First-principles data

According to HSE06, of the electrons alone, at long wavelengths, forsterite (dimagnesium silicate) has a birefringence of 0.032 and a refractive index (RI) of 1.637. Measurements on it find a size of the birefringence of 0.035 (forsterite, at 589 nm) and a refractive index of 1.65 (orthorhombic, at 589 nm).
According to r2SCAN, of the electrons alone, plumbous iodide (PbI2) (P2_1/m) has a birefringence of 0.230 and a refractive index (RI) of 2.496. In the lab, PbI2 (P-3m1) shows a refractive index of 2.7.
According to r2SCAN, of the electrons alone, at long wavelengths, AuNa5Se12 (P2_1) has a birefringence of 0.096 and a refractive index (RI) of 2.665.
According to r2SCAN, of the electrons alone, at long wavelengths, SbAsO3 (P21/c) has a birefringence of 0.109 and a refractive index (RI) of 2.021.
At the r2SCAN, of the electrons alone, at long wavelengths level, TlLaS2 (R-3m) shows a birefringence of 0.021 and a refractive index (RI) of 2.524.
At the r2SCAN, of the electrons alone level, tetragonal BiOI (P4/nmm) shows a birefringence of 0.444 and a refractive index (RI) of 2.644.
According to HSE06, of the electrons alone, at long wavelengths, Mg2Si (Fm-3m) has a birefringence of 0.000 and a refractive index (RI) of 3.590. When Mg2Si (Fm-3m) is measured, the refractive index is 4 (at 550 nm, approximate value).
According to r2SCAN, of the electrons alone, at long wavelengths, BaY2Se4 (Pnma) has a birefringence of 0.072 and a refractive index (RI) of 2.485.
According to r2SCAN, of the electrons alone, at long wavelengths, Bi2AgS3Cl (P2_1/m) has a birefringence of 0.541 and a refractive index (RI) of 3.265.
According to r2SCAN, of the electrons alone, SbBr2F (Cm) has a birefringence of 0.306 and a refractive index (RI) of 1.950.
At the r2SCAN, of the electrons alone, at long wavelengths level, GeSb2Se4 (R-3m) shows a birefringence of 1.524 and a refractive index (RI) of 4.779.
At the r2SCAN, of the electrons alone, at long wavelengths level, Na2PtCl6 (P21/c) shows a birefringence of 0.014 and a refractive index (RI) of 1.894.